Simulation summary

CoMgPt2O4 (space group No. 10) was studied in MACE-MPA-0 (machine-learned potential), where its lowest Γ-point phonon frequency excluding acoustic modes (imaginary reported as negative) equals 68.10 cm^-1.

Within PET-OMat-S (machine-learned potential), LaVZn2 (space group P4/mmm) (remark: not the ground state) is found to have a lowest Γ-point phonon frequency excluding acoustic modes (imaginary reported as negative) of 91.37 cm^-1.

Within PBEsol, Mg2Pt (space group No. 225) is found to have a lowest Γ-point phonon frequency excluding acoustic modes (imaginary reported as negative) of 201.8 cm^-1.

Within LDA, an atomically thin sheet of diantimony tritelluride (+0.5% biaxial strain in its plane) is found to have a lowest Γ-point phonon frequency excluding acoustic modes (imaginary reported as negative) of 48.84 cm^-1.

Sc2InBN4 (space group No. 8) (+1.5% biaxial strain in the (010) plane, other dimensions held) was studied in PBEsol, where its lowest Γ-point phonon frequency excluding acoustic modes (imaginary reported as negative) equals -431.8 cm^-1.

GeSiC2 (space group No. 186) was studied in PBEsol, where its lowest Γ-point phonon frequency excluding acoustic modes (imaginary reported as negative) equals 120.8 cm^-1.

Within PBE, B1 zinc monoxide (-3% biaxial strain in the (110) plane) is found to have a lowest Γ-point phonon frequency excluding acoustic modes (imaginary reported as negative) of 193.7 cm^-1 and an average high-frequency dielectric constant of 5.402. Measurements on unstrained ZnO (wurtzite, P63mc) find an electronic permittivity of 3.73 (300 K, square of refractive index).

SnCuO2 (space group No. 99) was studied in LDA, where its lowest Γ-point phonon frequency excluding acoustic modes (imaginary reported as negative) equals 152.3 cm^-1.

Within PBE, α-titanium (space group No. 194) (+2.4% biaxial strain in the (0001) plane, other dimensions held) is found to have a lowest Γ-point phonon frequency excluding acoustic modes (imaginary reported as negative) of 130.0 cm^-1.

In3AsSb2 (space group No. 44) (+1.5% uniaxial strain along [100]) was studied in MACE-MPA-0 (machine-learned potential), where its lowest Γ-point phonon frequency excluding acoustic modes (imaginary reported as negative) equals 46.78 cm^-1.

Within PBEsol, SnGe2S3 (space group No. 139) (on the lattice of SnGe2Se3) is found to have a lowest Γ-point phonon frequency excluding acoustic modes (imaginary reported as negative) of -134.0 cm^-1.

Within PBE+D3(BJ), Al4SeS3 (space group No. 156) (on the lattice of Ga4SeS3) is found to have a lowest Γ-point phonon frequency excluding acoustic modes (imaginary reported as negative) of 30.66 cm^-1.

Within PET-OMat-S (machine-learned potential), WZ indium monoarsenide (+0.5% biaxial strain in the (11-20) plane) is found to have a lowest Γ-point phonon frequency excluding acoustic modes (imaginary reported as negative) of 41.28 cm^-1.

Within SevenNet-0 (machine-learned potential), RuSnBa2O6 (space group No. 123) is found to have a lowest Γ-point phonon frequency excluding acoustic modes (imaginary reported as negative) of 81.91 cm^-1.

Li3Ge (space group No. 225) was studied in MACE-MPA-0 (machine-learned potential), where its lowest Γ-point phonon frequency excluding acoustic modes (imaginary reported as negative) equals 221.8 cm^-1.

Li3LaPBi (space group P3m1) was studied in AM05, where its lowest Γ-point phonon frequency excluding acoustic modes (imaginary reported as negative) equals 79.29 cm^-1.

Within r2SCAN, BeO (space group P42/mnm) (+2% biaxial strain in the (001) plane, other dimensions held) is found to have a lowest Γ-point phonon frequency excluding acoustic modes (imaginary reported as negative) of 200.0 cm^-1 and an average high-frequency dielectric constant of 2.883. Measurements on unstrained BeO (P63mc) find an electronic permittivity of 3 (optical dielectric constant).

GaInSSe (space group No. 187) (at 2 GPa) was studied in MACE-MPA-0+D3(BJ) (machine-learned potential), where its lowest Γ-point phonon frequency excluding acoustic modes (imaginary reported as negative) equals 16.30 cm^-1.

Within MACE-MPA-0 (machine-learned potential), In2Al3SbAs4 (space group Cm) is found to have a lowest Γ-point phonon frequency excluding acoustic modes (imaginary reported as negative) of 40.66 cm^-1.

Ga2AlPAs2 (space group P3m1) (-0.75% biaxial strain in the (11-20) plane) was studied in r2SCAN, where its lowest Γ-point phonon frequency excluding acoustic modes (imaginary reported as negative) equals 59.81 cm^-1, its average high-frequency dielectric constant equals 9.664 and its long-wavelength index of refraction (isotropic average) equals 3.109.

GaScO3 (space group No. 12) was studied in MACE-MPA-0 (machine-learned potential), where its lowest Γ-point phonon frequency excluding acoustic modes (imaginary reported as negative) equals 54.66 cm^-1.

Sr2TiSnO6 (space group P4/mmm) (at 3 GPa) was studied in PET-OMAD-S (machine-learned potential), where its lowest Γ-point phonon frequency excluding acoustic modes (imaginary reported as negative) equals -170.3 cm^-1.

Within PW91, an atomically thin sheet of platinum ditelluride is found to have a lowest Γ-point phonon frequency excluding acoustic modes (imaginary reported as negative) of 125.1 cm^-1.

hexagonal cadmium(II) telluride (space group No. 186) was studied in LDA, where its lowest Γ-point phonon frequency excluding acoustic modes (imaginary reported as negative) equals 29.20 cm^-1.